compound, case, theory, remark, result
"In-Ga-Zn oxide (amorphous, 2:2:1 metal atomic ratio)", "O atom (bonded to 1 In, 2 Ga and 1 Zn at 1.98 to 2.29 Å), no defects, quench #6", HSE06 on r2SCAN geometries, such values missed their lab check; a learned potential made the glass, ¹⁷O QCC (C_Q) -2.55 MHz
amorphous InGaZnO4 (cooled at 3 K/ps), "O atom (bonded to 2 Ga and 1 Zn; 3.73 Å from the defect) at interstitial H (charge -1; as a hydroxyl; nearest metals Ga at 2.4 Å, In at 2.4 Å, Zn at 2.4 Å, In at 2.7 Å and Ga at 3.4 Å)", r²SCAN, "such values missed their lab check; a learned potential made the glass; metals trap two of the electrons, and in HSE06 such forms are almost never as stable as charge +1; includes a lasting rearrangement of the glass", ¹⁷O QCC (C_Q) -3.55 MHz; quadrupolar asymmetry parameter η_Q 0.78